First-principles data

At the PBE0-D3(BJ)//ωB97X-D3(BJ) level, the Cl-loss channel forming IrCl2(NH2)⁻ in DEA to gaseous IrCl3(NH2) (remark: not checked against measurements) shows an Eth (thermochemical, 0 K) of 0.20 eV.
According to CCSD(T)//ωB97X-D3(BJ), the H-loss channel forming InHF⁻ in DEA to gaseous InH2F (remark: not checked against measurements) has an Eth (thermochemical, 0 K) of 0.91 eV.
According to ωB97M-V//ωB97X-D3(BJ), the gas-phase dissociative ionization e⁻ + SnF2Cl → SnF2⁺ + Cl + 2 e⁻ (remark: not checked against measurements) has an Eth (thermochemical, 0 K) of 12.61 eV.
At the PBE0-D3(BJ)//ωB97X-D3(BJ) level, the gas-phase DI process e⁻ + AlCl2(OH2) → 2e⁻ + AlCl2⁺ + H2O (remark: not checked against measurements) shows an Eth (thermochemical, 0 K) of 8.76 eV.